Crystal, Symmetry, Case, Functional, VBM depth below vacuum [eV]
Au2ThK2Te4, C2/m, "(010) facet, slab thickness = 9.1 Å", DFT (r2SCAN), 4.43